non-crystalline InGaZnO4, Ga atom (bonded to 6 O; to 5 O without the defect; 3.42 Å from the defect) at interstitial H (charge -1; as a hydroxyl; nearest metals Ga at 2.3 Å, In at 2.4 Å, Ga at 2.4 Å, Ga at 2.6 Å and In at 3.0 Å) by r2SCAN meta-GGA (remark: not checked against measurements; a learned potential made the glass; metals trap two of the electrons, and in HSE06 such forms are almost never as stable as charge +1; includes a lasting rearrangement of the glass; without the cell's charged background, about 0.2 eV higher per unit of positive charge; with the core hole its sign may differ) -> initial-state chemical shift of the Ga 1s binding energy from its mean in the defect-free film 0.09 eV, initial-state gallium 1s core-electron binding energy minus that of the same atom without the defect -0.23 eV